First-principles data

[r2SCAN+rVV10] C7H3BaNO4 (C2/c): hole mass (at 4° from a) = 9.2 m_e, hole mass (along b) = 14 m_e